First-principles data

gallium aluminum phosphide (Ga2AlP3) (space group P3m1), Vac_Ga^× center (site 1 of 2), 24-atom supercell, referenced to the pure elements; DFT (PBEsol) (remark: doubtful: it includes the strain energy of another functional's geometry); ΔEf 4.29 eV